| Crystal | System | Theory | Shortest H-Ru bond length between adsorbate and surface [angstrom] | Largest Δd(C-H) on adsorption [angstrom] |
|---|---|---|---|---|
| CH4 on θ = 0.25 ML O (hcp hollows, 2×2) on Ru(0001) | molecularly adsorbed at 0.99 per nm² | r2SCAN+rVV10 | 2.08 | 0.029 |